A-La2O3, N dopant on an O site neighboring a Zr dopant on a La site, charge +3, spin 1/2, on the O site with 4 La at a mean 2.39 Å, about C1 symmetry, nucleus: La with 7 O at 2.32 to 2.75 Å and 1 N at 3.26 Å, 3.26 Å from the atom with the most spin / HSE06 hybrid DFT (remark: the isotropic part lacks core polarization) / principal ¹³⁹La hyperfine coupling of smallest magnitude 7.02 MHz / lanthanum-139 principal hyperfine constant A_2 (second largest in magnitude) 7.72 MHz / largest-magnitude principal value of the ¹³⁹La hyperfine tensor 23.6 MHz